Calculated properties

Formula & Case & Theory & Remark & Calculated VBM–CBM gap (counting any defect levels) [eV] \\
\hline
Ce-doped antipolar orthorhombic Pbca Hf0.5Zr0.5O2 with 6.25% of the cation sites occupied by Ce & clamped to the polar phase's (111) plane at 0% biaxial strain, in its own lowest orientation, one quasi-random Hf15Zr15Ce2O64 cell & HSE06 on r2SCAN+rVV10 geometries & not checked against measurements & 4.1 \\
indium-doped zinc blende Al0.83Sc0.17N, 8.33 at.% on the cation sublattice & stress-free, one quasi-random Al36Sc8In4N48 cell & DFT-PBEsol & the same calculation in HSE06 missed its lab check & 3.0 \\
Pca2₁ Hf0.5Zr0.5O2 with 3.12% Ca on cation sites, compensated by vacancies on 1.56% of O sites & (111) film at +3% biaxial strain, one quasi-random Zr16Hf15CaO63 cell & DFT-PBEsol & not checked against measurements & 3.6 \\